Computed values

DFT-r2SCAN gives monoclinic Na3Sb3O6(AsO4)2 (space group P21/c, #14) a magnetization M of 0.00 μB per atom.
r²SCAN+rVV10 predicts that orthorhombic Ra2Nb2O7 (space group Cmc21, #36) has a magnetization M of 0.00 μB per atom.
DFT-r2SCAN predicts that orthorhombic IrCuGa2 (space group Cmme, #67) has a magnetization M of 0.00 μB per atom.
DFT-HSE06 predicts that cubic YSc3O6 (space group Ia-3, #206) has a magnetization M of 0.00 μB per atom.
r²SCAN+rVV10 predicts that triclinic CsSe3S3 (space group P1, #1) has a magnetization M of 0.00 μB per atom.
DFT (LDA) predicts that hexagonal La5Sn3Se (space group P63/mcm, #193) has a magnetization M of 0.00 μB per atom.
DFT-r2SCAN predicts that tetragonal ScZrPd (space group P4/nmm, #129) (remark: the magnetic order is undecided) has a magnetization M of 0.25 μB per atom.
DFT-HSE06 gives KTlGaAlSe4 (space group P-42c) a magnetization M of 0.00 μB per atom.
DFT-r2SCAN predicts that Al8C3N4 (space group Cm) has a magnetization M of 0.00 μB per atom.
DFT-r2SCAN predicts that Mn9Fe11Ge12 (space group Amm2) has a magnetization M of 1.71 μB per atom.
r²SCANh predicts that Sr15LaTi7IrO32 (space group Pm) has a magnetization M of 0.00 μB per atom.
DFT-r2SCAN gives ZnTaN2 (space group P3m1) a magnetization M of 0.00 μB per atom.
r²SCAN+D4 predicts that Y6(NH2)2As5 (space group C2/m) has a magnetization M of 0.00 μB per atom.
r²SCAN+rVV10 gives trigonal SnV2I6 (space group P-31m, #162) (remark: the magnetic order is undecided) a magnetization M of 0.67 μB per atom.
DFT-r2SCAN predicts that trigonal Sc12Hf6Ti6C17 (space group P-3m1, #164) (remark: the magnetic order is undecided) has a magnetization M of 0.04 μB per atom.
r²SCAN+rVV10 gives monoclinic HgBeO2 (space group P21, #4) a magnetization M of 0.00 μB per atom.
DFT-r2SCAN predicts that tetragonal CrSi2 (space group I4/mmm, #139) has a magnetization M of 0.00 μB per atom.
r²SCAN+rVV10 predicts that trigonal ZnSnS2Cl2 (space group P-3m1, #164) has a magnetization M of 0.00 μB per atom.
DFT-r2SCAN gives CaYSi2 (space group Amm2) a magnetization M of 0.00 μB per atom.
HSEsol predicts that tetragonal LiCuCdGeS4 (space group I-4, #82) has a magnetization M of 0.00 μB per atom.
DFT-r2SCAN gives ilmenite KSbO3 a magnetization M of 0.00 μB per atom.
DFT-r2SCAN predicts that hexagonal Ce5Sn4 (space group P63/mcm, #193) has a magnetization M of 0.70 μB per atom.
r²SCAN+rVV10 predicts that hexagonal SbB3O6 (space group P63, #173) has a magnetization M of 0.00 μB per atom.
DFT-r2SCAN predicts that rhombohedral InRe3N6 (space group R32, #155) has a magnetization M of 0.00 μB per atom.
DFT-r2SCAN gives tetragonal Fe2Co3 (space group I4/mmm, #139) a magnetization M of 2.27 μB per atom.
DFT-HSE06 gives Ruddlesden–Popper Sr3Ti2O7 (space group I4/mmm) a magnetization M of 0.00 μB per atom.
DFT-r2SCAN gives HgZn2 (space group P-3m1) a magnetization M of 0.00 μB per atom.
r²SCAN+rVV10 predicts that monoclinic Ag8Hg4Sn3MoTe8Se8 (space group C2, #5) has a magnetization M of 0.00 μB per atom.
DFT-r2SCAN predicts that rhombohedral Bi2Hf4N3 (space group R-3m, #166) has a magnetization M of 0.00 μB per atom.
DFT-r2SCAN gives orthorhombic ScZr3C3O (space group Amm2, #38) a magnetization M of 0.00 μB per atom.
r²SCAN+rVV10 predicts that Tl3MgCdTa3O14 (space group R-3m) has a magnetization M of 0.00 μB per atom.
DFT-r2SCAN predicts that Nb7Sb (space group I4/mmm) has a magnetization M of 0.00 μB per atom.